Simulation summary

PtGeSeS2 (C2/m) | r2SCAN+rVV10 and r2SCAN | mean longitudinal polar phonon 35 meV
Pt4SeS3 (P-4m2) | r2SCAN | mean longitudinal polar phonon 14 meV
cubic Ag1 Bi5 Se8 (F-43m) | r2SCAN+rVV10 and r2SCAN | mean longitudinal polar phonon 19 meV
defect chalcopyrite CdGa₂Se₄ | r2SCAN+rVV10 and r2SCAN | mean longitudinal polar phonon 26 meV
orthorhombic Ge1 S4 Sr2 (Ama2) | r2SCAN+rVV10 and r2SCAN | mean longitudinal polar phonon 27 meV
tetragonal N2 Te1 Th2 (I4/mmm) | r2SCAN | mean longitudinal polar phonon 38 meV
orthorhombic Hf1 Se3 Sn1 (Pnma) | r2SCAN+rVV10 and r2SCAN | mean longitudinal polar phonon 20 meV
trigonal Cd1 Mg1 Se2 (P3m1) | r2SCAN+rVV10 and r2SCAN | mean longitudinal polar phonon 31 meV